DFT results

[DFT (PBEsol)] Fe₅Ge₃ in #229: density of states within about 0.4 eV of the Fermi level = 0.766 states/eV per atom, spin polarisation near the Fermi level = 23.29 %, largest spin moment on one atom = 2.528 μB, magnetocrystalline anisotropy (positive for an easy axis) = 0.000 meV/atom, magnetocrystalline anisotropy per volume (positive for an easy axis) = 0.000 MJ/m³, orbital moment of the most magnetic element = -0.001 μB; vs experiment: Fe5Ge3 (B8_2, P63/mmc): ordered moment = 1.3 μB (for Fe, 0 K, 2a site); Fe5Ge3 (hexagonal, P63/mmc): magnetic anisotropy constant = -0.5 MJ/m³ (298 K, K1)
[r²SCANh] B₃PN₂ in #63: calculated band gap = 1.60 eV
[HSE06 hybrid DFT] Hf2CrN3 in Immm, (001) surface, 4.6 Å film: calculated band gap = 0.00 eV
[r2SCAN meta-GGA] YbMgSn in P-62m (remark: doubtful): formation energy = -0.63 eV per atom
[r2SCAN meta-GGA] Pd2P in Fm-3m, Zn substituting for Pd, 1 in 16 (remark: doubtful): substitution energy = 0.48 eV
[BEEF-vdW] Ir₂RhGa₄ in #139, Co dopant on a Rh site, substitution level 1/4 (remark: doubtful: it includes the strain energy of another functional's geometry): substitution energy = 0.92 eV
[vdW-DF-cx] Ta₈Ni₃Pt in #89: density of states within about 0.4 eV of the Fermi level = 0.875 states/eV per atom, energy of mixing from Ta2Ni and Ta2Pt in the I4/mcm structure = -5.002 meV/atom
[PET-OMat-S (machine-learned potential)] (100)-oriented Na₂Fe₂OSe₂ surface in #139, 6.0 Å slab: surface energy = 0.67 J/m²
[r2SCAN meta-GGA] ScIn2N3 in P-3m1, Mg substituting for Sc, 1 in 4: lattice constant a = 3.258 Å, lattice constant c = 7.920 Å, mean distance from the doped site to its 6 nearest neighbours = 2.277 Å, change in volume per atom = -0.541 %
[HSE06 hybrid DFT] MgY₃Ir₂RhZn₂ in #38 (remark: doubtful: it includes the strain energy of another functional's geometry): formation energy = -0.77 eV per atom
[PBEsol+SOC] MgLaYAl, thin (110)-oriented layer, with a thickness of about 8 Å: work function = 3.53 eV
[r²SCAN+rVV10] RhCo2Al4 in R-3m, neutral Co vacancy, 28-atom cell, from the pure elements: formation energy = 0.52 eV
[DFT (PBEsol)] NiCuF6 in R-3, (11-20) surface, 4.9 Å film: surface energy = 0.68 J/m²
[MACE-MPA-0+D3(BJ) (machine-learned potential)] YAgPd₆O₈ in #200, neutral O-site vacancy, 32-atom supercell, elemental reference states: formation energy = 2.85 eV
[TM] ZrPd₁₄Au in #123, neutral Pd-site vacancy (site 3 of 5), cell size N_atoms = 32: density of states within about 0.4 eV of the Fermi level = 1.233 states/eV per atom
[PET-OMat-S (machine-learned potential)] Hf₅IrGa₂ in #69, neutral Hf-site vacancy (6-fold site), 32-atom supercell, elemental reference states: formation energy = 2.35 eV